| Crystal | Space group | Case | observed | Theory | Remark | Result |
|---|---|---|---|---|---|---|
| NiFeHTeO$_{6}$ | P2$_{1}$ | - | - | r2SCAN+U | - | shear modulus 79 GPa; Young's modulus 203 GPa |
| CsAl(PO$_{4}$)F | P2$_{1}$3 | - | - | HSEsol | - | energy of formation -2.86 eV/atom |
| InAl$_{4}$As$_{5}$ | P2$_{1}$ | - | - | r2SCAN+rVV10 | - | energy of formation -0.56 eV/atom |
| Y$_{4}$Zr$_{4}$O$_{5}$N$_{4}$I$_{6}$ | P$\bar{4}$m2 | - | - | diffusion Monte Carlo on cohesion (with LDA's fixed nodes) | - | cohesive energy by diffusion Monte Carlo 6.14 eV per atom |
| CoRhSi(101) surface | Pnma | - | - | r²SCAN | - | surface energy 2.34 J/m2 |
| CrN | P-6m2 | no spin | CrN (B1-NaCl, Fm-3m): Young's modulus = 400 GPa | r²SCAN | - | shear modulus 248 GPa; Young's modulus 613 GPa |
| LaCu3FeTc3O12 | R-3 | - | - | r2SCAN+U | - | energy of formation -1.77 eV/atom |
| Ba$_{2}$Fe$_{2}$Zn$_{2}$As$_{3}$P | P4mm | double counting: fixed, kelvin: 600 | - | PBEsol+DMFT at 600 K with a fixed double counting, paramagnetic | - | paramagnet's gap by DMFT 0.0 eV; mass enhancement by DMFT 2.10; electronic heat capacity coefficient γ by DMFT, per formula unit 20.8 mJ/(mol K²); paramagnet's largest lasting local moment along one axis by DMFT 1.00 μB; largest instantaneous local moment along one axis by DMFT 2.09 μB |
| V$_{3}$MnCo$_{4}$(110) surface | Im$\bar{3}$m | - | - | r2SCAN+rVV10 | - | surface energy 2.92 J/m2 |
| Be$_{4}$P$_{2}$Te | P4$_{2}$/nmc | - | - | r2SCAN+rVV10 | - | bulk modulus 83 GPa |
| AlGeO$_{3}$ | P$\bar{3}$1m | - | - | r²SCAN | - | energy of formation -2.46 eV/atom |
| CaF2 | P-62m | - | CaF2 (Fm-3m): cohesive energy = 370.6 kcal/mol; CaF2 (cubic, Fm-3m): density = 3.18 g/cm³ (293 K) | r²SCAN | - | density 3.57 g/cm³; energy above competing phases 45 meV/atom; cohesive energy 5.48 eV/atom |
| Li$_{2}$B$_{3}$O$_{4}$N | Cmc2$_{1}$ | - | - | HSE | - | calculated least direct gap 8.21 eV |
| CrNb$_{4}$Se$_{8}$ | P6$_{3}$/mmc | double counting: fixed, kelvin: 600 | - | r2SCAN+DMFT at 600 K with a fixed double counting | - | magnetic ions' share of the states at the poorer edge of the gap by DMFT, taken as 0 if there is no gap or a wide band sets it 0.00 % |
| SrCaMnGeO$_{6}$ | Pc | - | - | r²SCAN | - | calculated band gap 1.20 eV |
| ThMn2Ga2 | I4/mmm | - | - | r²SCAN | - | net moment 0.00 μB/atom |
| W$_{4}$Fe$_{2}$Ge | P4/nmm | - | - | r²SCAN | - | volume 14.6 Å³/atom |
| Cu$_{4}$Mn$_{3}$FeIn$_{8}$O$_{20}$ | Pmm2 | - | - | r²SCAN | - | density 6.29 g/cm³; energy above competing phases 20 meV/atom; cohesive energy 4.60 eV/atom |
| Ga$_{5}$Si | Cmce | - | - | r²SCAN | - | volume 19.3 Å³/atom |
| Ag$_{2}$TiSnO$_{6}$ | Cmmm | - | - | r2SCAN+rVV10 | - | density 6.45 g/cm³; energy above competing phases 107 meV/atom; cohesive energy 4.75 eV/atom; states at Fermi level 0.06 per eV per atom |
| MoGe | Cmcm | without spin polarization | - | r2SCAN+rVV10 | - | energy of formation -0.16 eV/atom |
| La$_{6}$VN | P4/nmm | - | - | r²SCAN | - | volume 31.1 Å³/atom |
| ZrSnGe | C2/m | - | - | GGA-PBEsol | - | density 7.61 g/cm³; states at Fermi level 0.33 per eV per atom |
| CoScZrO$_{5}$ | P4mm | - | - | r2SCAN+U | - | energy of formation -2.85 eV/atom |
| BaLaO$_{2}$ | R$\bar{3}$m | - | - | r2SCAN+rVV10 | - | density 6.84 g/cm³; energy above competing phases 37 meV/atom; cohesive energy 6.06 eV/atom; states at Fermi level 0.33 per eV per atom |
| HfV(BO$_{3}$)$_{2}$ | R$\bar{3}$ | double counting: following, bands: r2scan, kelvin: 600 | - | r2SCAN+DMFT at 600 K, paramagnetic | - | gap of the paramagnet by DMFT 3.5 eV; paramagnet's largest lasting local moment along one axis by DMFT 2.97 μB; largest instantaneous local moment along one axis by DMFT 3.02 μB |
| MgMn2MoO6 | Pna21 | - | - | r2SCAN+U | - | largest atomic moment 4.13 μB; magnetisation 0.00 T; lead of parallel spins over the best other order -13 meV per magnetic atom |
| NaBaMnTaO$_{6}$(311) surface | F$\bar{4}$3m | - | - | r²SCAN | perhaps lowered by a distortion | surface energy 1.46 J/m2 |
| Ti$_{2}$Si(201) surface | I4/mcm | - | - | r²SCAN | - | surface energy 2.49 J/m2 |
| ZnPd2SiO5 | P4/nmm | - | - | r²SCAN | - | largest atomic moment 1.19 μB; magnetisation 0.00 T; lead of parallel spins over the best other order -132 meV per magnetic atom |
| NaCdOF | P4/mmm | - | - | r²SCAN | - | calculated least direct gap 2.65 eV |
| LiScRhSb | F-43m | - | - | r²SCAN | - | density 6.99 g/cm³; energy above competing phases 13 meV/atom; cohesive energy 4.34 eV/atom |